DFT results

Task: estimate the r2SCAN result for SnAlGa [F-43m, cubic].
Answer: formation energy 0.1 eV atom⁻¹

Task: estimate the r2SCAN result for Cu3PtCa4 [Pmm2, orthorhombic].
Answer: formation energy -0.4 eV atom⁻¹

Q: What does r2SCAN give for ZnCuAs [F-43m, cubic]?
A: The formation energy is -0.1 eV atom⁻¹.

Q: What does r2SCAN give for In2Sc2Rb2O7 [P-31m, trigonal]?
A: The formation energy is -2.5 eV atom⁻¹.

Q: What does r2SCAN give for CoAuZn2 [P4/mmm]?
A: The formation energy is -0.1 eV atom⁻¹.

Q: What does r2SCAN+rVV10 give for C17H14O [P-1, triclinic]?
A: The formation energy is 0.0 eV atom⁻¹.

Task: estimate the r2SCAN result for OsPbNa2O6 [C2/m, monoclinic].
Answer: formation energy -1.3 eV atom⁻¹

Q: What does r2SCAN give for CuCrTiSe4 [Imma]?
A: The formation energy is -0.9 eV atom⁻¹.

Task: estimate the r2SCAN+rVV10 result for Fr5HI4 [I4, tetragonal].
Answer: formation energy -1.4 eV atom⁻¹

Task: estimate the r2SCAN result for RhNi2Te4 [Imma, orthorhombic].
Answer: formation energy -0.3 eV atom⁻¹

Q: What does r2SCAN+rVV10 give for LiRbI2Br6 [P1, triclinic]?
A: The formation energy is -0.7 eV atom⁻¹.

Q: What does r2SCAN give for ZnNi7Sb2As2 [I4/mmm, tetragonal]?
A: The formation energy is -0.2 eV atom⁻¹.